Calculated properties

formula, method, energy relative to the P63/m phase [meV atom⁻¹]
spinel trisilicon tetranitride, SevenNet-l3i5 (machine-learned potential), 147.6